Formula & Space group & Case & Functional & Remark & Result \\
\hline
Ni$_{7}$Co & R$\bar{3}$m & - & BEEF-vdW & - & net magnetic moment 0.7 μB per atom \\
CuGaOSe & P3m1 & at 10 GPa & GGA-PBEsol & - & volume 15 Å³ per atom \\
Hf$_{5}$In$_{2}$N$_{3}$ & R$\bar{3}$m & - & r²SCAN & - & volume 16 Å³ per atom \\
BaTl$_{2}$O$_{4}$ & Cmcm & uniaxial [001] strain of +1% & r²SCAN & - & calculated band gap 0.2 eV \\
V$_{3}$In & P4/mmm & - & HISS & - & density of states within about 0.2 eV of the Fermi level 0.482 states/eV per atom; mean Fermi velocity 2.894 10⁵ m/s \\
TiWNi2Si4 & P2/m & - & r²SCAN & - & lattice constant a 4.526 Å; lattice constant b 3.368 Å; lattice constant c 6.908 Å; density 7.277 g/cm³; mean distance to the nearest neighbour 2.392 Å; β of the conventional cell 90.38 ° \\
ordered NbSe$_{0.75}$S$_{1.25}$ & Cm & 50% unlike-species pairs, Cm ordering & rev-vdW-DF2 & doubtful: it includes the strain energy of another functional's geometry & formation energy -1.1 eV per atom \\
Ag$_{5}$Ge & Amm2 & in the unit cell of Ag$_{5}$Si & vdW-DF & - & density of states within about 0.2 eV of the Fermi level 0.306 states/eV per atom \\